Simulation summary

L10 NiFe (space group P4/mmm), neutral Ni vacancy, 32-atom cell by r2SCAN meta-GGA => density of states within about 0.4 eV of the Fermi level 0.595 states/eV per atom, spin polarisation near the Fermi level -57.45 %, net spin moment of the cell 55.48 μB, largest spin moment on one atom 2.931 μB
NaHg, (001) film, about 8 Å thick, with Pb for the outermost Hg by r2SCAN meta-GGA => density of states within about 0.2 eV of the Fermi level 0.353 states/eV per atom
ordered ZnS0.5Se0.5 (space group Cm), (010)-oriented surface, 7.8-Å-thick slab by GGA-PBE => electron affinity 3.2 eV
Be5O6Zn (space group Cm), neutral Be monovacancy (site 5 of 5), periodic cell with 36 atoms by PBE0+D4 => calculated widest gap near the Fermi level 5.762 eV, calculated gap between filled and empty levels 0.000 eV, net spin moment of the cell 2 μB, largest spin moment on one atom 0.349 μB